ordered Cd0.25Hg0.25Zn0.5S0.75Se0.25 (space group Cm); r2SCAN meta-GGA; calculated smallest direct gap 1.215 eV
InGeTe3 (space group R-3), -4.5% biaxial strain in the (0001) plane; PET-MAD-S 1.6+D3(BJ) (machine-learned potential); volume per atom 29.3 A^3/atom
Zr6AlGaN2 (space group Amm2); DFT (PBEsol); ΔEf -1.14 eV/atom
MoCo5Si4 (space group P4/mmm); r2SCAN meta-GGA (remark: doubtful); elastic stiffness c44 97.53 GPa; Poisson's ratio νH in the Hill approximation 0.332; longitudinal sound velocity vl (polycrystalline) 6.896 km s⁻¹; isotropic aggregate VS 3.462 km s⁻¹; ΘD (elastic) 520.9 K